{"compound": "Si2N2O", "space_group": "Cmc21", "system": "Zn on Si's site, net spin 1 μB at charge -1 and 0 μB at charge -2", "method": "HSE06", "(-2/-1) double acceptor level above the valence band [eV]": 1.91, "(-2/-1) double acceptor level below the conduction band [eV]": 4.69}
{"compound": "3C-SiC", "space_group": "F-43m", "system": "O on C's site", "method": "r2SCAN with HSE06 band edges", "(+1/+2) double donor level above the valence band [eV]": 1.93, "(+1/+2) double donor level below the conduction band [eV]": 0.30}